We ran r2SCAN + harmonic transition-state theory on a C dangling bond (backed by three C, a C on a Si site of the top layer) near the interface of SiO2 on the polar faces of 4H-SiC (model 4) (0.9 Å into the 4H-SiC from interface 1, the Si face, (0001), of 4H-SiC against SiO2, total charge 0, reaction: C-Cl + H2O → C-OH + HCl) (remark: one path at one site in one model; an end point may not be fully relaxed; only H's modes are counted, with one too many at the saddle; no tunnelling; not checked against measurements) and found that its kinetic isotope effect on the reverse rate, hydrogen over deuterium (at 125 °C) is 0.6 and its kinetic isotope effect on the reverse rate, hydrogen over deuterium (at 400 °C) is 0.7.